DFT results

r²SCAN predicts that NaTa<sub>2</sub>NbO<sub>6</sub> in Immm (no spin) has an enthalpy of formation of -2.8 eV atom⁻¹.